According to r²SCAN, CaLaAgSe$_3$ [P2$_1$/m] has a V/N of 26 Å^3/atom.
According to HSE06, In2B3P5 [Imm2] (on the lattice of Ga2B3P5) has a calculated E$_g$ of 0.0 eV.
At the PBEsol level, V$_2$CAl [R-3m] shows an incompressibility of 175 GPa. When V2CAl (MAX phase, P63/mmc) is measured, the bulk modulus is 201 GPa.
At the SG4 level, TiVC [R-3m] shows a D(E) averaged from about 0.2 eV below to about 0.2 eV above E$_F$ of 0.750 states/eV per atom.
According to r²SCAN-L, CrPt [P4/mmm] (remark: not the ground state) has a D(E) averaged from about 0.2 eV below to about 0.2 eV above E$_F$ of 1.054 states/eV per atom, a Fermi velocity averaged over the Fermi surface of 3.827 10⁵ m/s, a spin polarisation of the electronic states near the Fermi level of 35.05 % and a largest on-site spin moment of 1.149 Bohr magnetons. Measurements on CrPt (CuAuI type, P4/mmm) find an ordered moment of 2.24 μB (for Cr, 300 K, atomically ordered).
At the DD-PBE0 level, ordered GaSe$_{0.5}$S$_{0.5}$ [P3m1] shows a calculated smallest direct gap of 2.385 eV.
At the mBJ level, CdCN$_2$ [R-3m] (biaxial ε$_∥$ = +3%, (11-20) plane) shows a calculated smallest direct gap of 3.824 eV.
At the optB86b-vdW level, Lu$_4$Cu$_4$O$_4$SSe$_3$ [P4mm] shows an electron band mass of 0.21 mₑ.
At the HSE06 level, LaYGeSe [R3m] shows a D(E) averaged from about 0.2 eV below to about 0.2 eV above E$_F$ of 0.131 states/eV per atom.
According to rVV10, LuHBr [R-3m] (on the lattice of LuHCl) has a lowest optical phonon frequency at Γ (imaginary shown as negative) of 63.88 cm^-1.
At the rev-vdW-DF2 level, PtAg$_3$ [Pm-3m] shows a D(E) averaged from about 0.2 eV below to about 0.2 eV above E$_F$ of 0.333 states/eV per atom and a Fermi velocity averaged over the Fermi surface of 8.575 10⁵ m/s.
According to SevenNet-0 (machine-learned potential), CsBa$_2$O$_6$I [R3] has a V/N of 21 Å^3/atom.
At the PBEsol level, Sn$_6$STe$_5$ [P-3m1] (-4.5% (10-10) biaxial strain, out-of-plane dimension fixed) (remark: doubtful: differences from other cells or methods may come from unequal k-meshes, smearings or other settings; without LO-TO splitting) shows a highest Γ-point phonon frequency of 213 cm^-1.
According to PBEsol, LiTaIrAl [F-43m] (+1.5% biaxial strain in the (001) plane) has an E$_{strain}$ of 5.268 meV per atom and a mean in-plane normal stress in the tension-positive convention of 4.019 GPa.
At the HSE06 level, ordered Sc$_{0.5}$Ga$_{0.5}$N [Cm] (uniaxial strain ∥ [010]: +1%) shows a V/N of 13 Å^3/atom.
According to HSE06, Mn$_2$CoGe [F-43m] (uniaxial strain ∥ [001]: +1.5%) has a V/N of 13 Å^3/atom.
At the r²SCAN level, KNaLiP [R3m] shows a V/N of 26 Å^3/atom.
According to SCAN, La$_2$Au [P-3m1] (remark: doubtful) has a Fermi velocity averaged over the Fermi surface of 2.335 10⁵ m/s.
At the r²SCAN+rVV10 level, CrPb$_2$ [P6$_2$22] (remark: not the ground state; doubtful: it includes the strain energy of another functional's geometry) shows a formation energy from the elements of 0.3 eV/atom.
At the r²SCAN+rVV10 level, Pt$_2$Au$_3$ [R-3m] (biaxial ε$_∥$ = -2%, (0001) plane) shows a D(E) averaged from about 0.2 eV below to about 0.2 eV above E$_F$ of 0.413 states/eV per atom.
According to PBEsol, PbCdTe$_2$ [Pmc2$_1$] has a V/N of 38 Å^3/atom.
At the WC level, TaMnIrRh [Pmmm] shows a net magnetic moment μ of 0.5 Bohr magnetons per atom.
According to HSE06, Al$_6$WO$_{12}$ [R-3] (remark: doubtful) has an electron band mass of 5.91 mₑ.
According to PET-MAD-S 1.6+D3(BJ) (machine-learned potential), MgHg$_5$S$_3$Se$_3$ [P3m1] has a V/N of 27 Å^3/atom.